DFT results

Formula	System	Functional	Remark	Result
Hf₂Si₂O₅N₂ in non-crystalline form	reaction Hf-O + HF → Hf-F + H-O of one molecule with one Hf-O bond, for a single 2.04 Å bond selected for its low transition-state energy, attacked Hf coordinated by 2 N and 3 O, leaving O by 3 Hf at 100° and 143° to that bond	r²SCAN+rVV10	a learned potential made the glass	ZPE(pre-reaction complex) − ZPE(free molecule) − ZPE(empty glass) 0.06 eV
hydrogenated amorphous silicon carbonitride (SiCN:H) with 39% H (modelled as Si36N22C28H54)	reaction Si-N + HCl → Si-Cl + H-N of one molecule with one Si-N bond, at one 1.77 Å bond picked as typical, with the attacked Si bonded to 3 N and 1 C, and the leaving N to 3 Si at angles of 118° and 122° to the bond	r²SCAN+rVV10	the glass is a bond-switching model; the molecule is no longer intact at the start	ZPE(pre-reaction complex) − ZPE(free molecule) − ZPE(empty glass) 0.14 eV
methyl-terminated OSG (SiCOH) with Me/Si ≈ 0.67 (Si₂₇C₁₈O₄₅H₅₄ cell)	reaction Si-O + H2O → Si-OH + H-O of one molecule with one Si-O bond, single typical site: bond length 1.62 Å, Si under attack with 3 O and 1 C neighbors, departing O with 2 Si neighbors and a bond angle of 150°	r²SCAN+rVV10	the glass is a bond-switching model	ZPE(pre-reaction complex) − ZPE(free molecule) − ZPE(empty glass) 0.09 eV; ΔZPE of reaction (vs. free molecule + bare glass) 0.11 eV
amorphous SiC:H with a hydrogen content of 42 at.% (simulation cell Si₄₀C₄₄H₆₀)	reaction Si-H + H2O → Si-OH + H2 of one molecule with one Si-H bond, at one typical bond of length 1.48 Å, where the Si under attack is bound to H at 1.48 Å and three C at 1.85, 1.87 and 1.89 Å, and the departing H to 1 Si	r²SCAN+rVV10	the glass is a bond-switching model	ZPE(pre-reaction complex) − ZPE(free molecule) − ZPE(empty glass) 0.07 eV; ZPE correction to the TS energy (relative to the gas-phase molecule and the empty glass) 0.00 eV; zero-point vibrational energy correction to ΔE_rxn (from the separated molecule and glass, by-product taken out to the gas phase) -0.15 eV
densified a-SiO₂	reaction Si-O + HF → Si-F + H-O of one molecule with one Si-O bond, representative scissile bond of 1.63 Å, attacked Si center 4-fold coordinated by O, departing O 2-fold by Si with a bond angle of 148°	r²SCAN+rVV10	the glass is a bond-switching model	ZPE(pre-reaction complex) − ZPE(free molecule) − ZPE(empty glass) 0.09 eV; ZPE correction to the TS energy (relative to the gas-phase molecule and the empty glass) 0.00 eV; ΔZPE of reaction (vs. free molecule + bare glass) 0.12 eV
SiOCN (amorphous, 11 at% H, model formula Si₄₀O₄₀N₁₈C₁₀H₁₄)	reaction Si-N + HCl → Si-Cl + H-N of one molecule with one Si-N bond, for one 1.72 Å bond between the attacked Si (bound to 1 O, 3 N) and the leaving N (bound to 1 H, 2 Si, at 116° and 116° to the bond), selected for a low-energy transition state	r²SCAN+rVV10	the glass is a bond-switching model	ZPE(pre-reaction complex) − ZPE(free molecule) − ZPE(empty glass) 0.05 eV
methylated silica glass (SiCOH) with equal numbers of methyl groups and Si atoms (simulation cell Si₂₂C₂₂O₃₃H₆₆)	reaction Si-O + HBr → Si-Br + H-O of one molecule with one Si-O bond, single typical site: bond length 1.63 Å, Si under attack with 3 O and 1 C neighbors, departing O with 2 Si neighbors and a bond angle of 133°	r²SCAN+rVV10	the glass is a bond-switching model	ZPE(pre-reaction complex) − ZPE(free molecule) − ZPE(empty glass) 0.04 eV; ΔZPE of reaction (vs. free molecule + bare glass) 0.13 eV
HfSiO₄ in non-crystalline form	reaction Hf-O + H2O → Hf-OH + H-O of one molecule with one Hf-O bond, single typical site, bond length 1.98 Å, target Hf coordination: 6 O, leaving O coordination: 1 Si and 1 Hf, angle to the bond at O: 134°	r²SCAN+rVV10	a learned potential made the glass; other bonds change too	ZPE(pre-reaction complex) − ZPE(free molecule) − ZPE(empty glass) 0.12 eV